Computed values

AuAlS$_2$ (R$\bar{3}$m) by PBEsol on HSE06 bands + SOC → directionally averaged electron mobility at 300 K 484.4 cm² V⁻¹ s⁻¹, in-plane (basal) electron mobility at 300 K 508.4 cm² V⁻¹ s⁻¹, 300 K electron mobility along the crystallographic c-axis 436.2 cm² V⁻¹ s⁻¹, 300 K electron mobility averaged within the strain plane 508.4 cm² V⁻¹ s⁻¹, μ$_e$,⊥(300 K) along the strain-plane normal 436.2 cm² V⁻¹ s⁻¹, hole mobility μ$_h$ at 300 K (averaged over directions) 49.31 cm² V⁻¹ s⁻¹
NiAs-type MgSe (P63/mmc) by PBEsol on HSE06 bands + SOC → directionally averaged electron mobility at 300 K 125.1 cm² V⁻¹ s⁻¹, in-plane (basal) electron mobility at 300 K 114.4 cm² V⁻¹ s⁻¹, 300 K electron mobility along the crystallographic c-axis 146.5 cm² V⁻¹ s⁻¹, 300 K electron mobility averaged within the strain plane 114.4 cm² V⁻¹ s⁻¹, μ$_e$,⊥(300 K) along the strain-plane normal 146.5 cm² V⁻¹ s⁻¹, hole mobility μ$_h$ at 300 K (averaged over directions) 19.73 cm² V⁻¹ s⁻¹